Calculated properties

Within r2SCAN, Pd2AgAuZn in Cmcm, No. 63 is found to have a cell length a of 4.158 Å, a length of lattice vector b of 17.96 Å, a lattice constant c of 4.147 Å, a crystallographic density Dx of 12.51 g/cm³ and a mean nearest-neighbor separation of 2.688 Å. lead telluride (PbTe) in Pm-3m, No. 221 was studied in r2SCAN, where its cell length a equals 3.988 Å, its crystallographic density Dx equals 8.765 g/cm³ and its mean nearest-neighbor separation equals 3.454 Å. Experimentally, PbTe (cubic, Fm-3m) has a density of 8242 kg/m³, or 8.242 g/cm³ (300 K). B5AlN4P2 in R3, No. 146 (biaxial ε∥ = -1%, (0001) plane) was studied in HSE06, where its cell length a equals 4.884 Å, its lattice constant c equals 15.19 Å, its crystallographic density Dx equals 3.159 g/cm³, its mean nearest-neighbor separation equals 1.607 Å, its d_min(B–first shell) equals 1.461 Å and its distance from boron to the furthest atom in its first coordination sphere equals 1.702 Å. In2GaAs3 in C2/m (at 2 GPa) was studied in PBEsol, where its cell length a equals 5.627 Å, its length of lattice vector b equals 5.493 Å, its lattice constant c equals 16.38 Å, its crystallographic density Dx equals 6.874 g/cm³, its mean nearest-neighbor separation equals 2.642 Å and its d_min(In–first shell) equals 2.738 Å.